PBEsol ΔSCF on HSE06 geometries run on SiO2 on polar 4H-SiC surfaces, Si atom (bonded to 3 O at 1.64 Å and 1 Si at 2.41 Å; 1.4 Å from the defect's centre; 2.6 Å into the amorphous SiO2 from the interface at the Si face (0001) of 4H-SiC) at an O vacancy (charge +2; 2.7 Å into the amorphous SiO2 from the interface at the Si face (0001) of 4H-SiC) in a stack (remark: atoms' shifts narrowly missed their lab check; one small model of the interface; the frozen core made Si's shifts 12% too large in test molecules) finished: final-state (screening) contribution to the Si 2p binding energy shift relative to the same atom in the defect-free structure = -0.43 eV